DFT results

## GaSb (F-43m), in uniaxial strain normal to (111), lateral lattice held
r2SCAN results
in-plane normal stress σ_[11̄0] at σ_max (+ for tension): 1.53 GPa
normal stress along the in-plane direction transverse to [11̄0] at the highest stress (tensile positive, compressive negative): 1.53 GPa
smallest gallium–antimony separation at maximum stress between atoms that were neighbours at zero strain: 2.71 Å
d_max(Ga–Sb) at peak stress over pairs that are neighbors at zero strain: 3.04 Å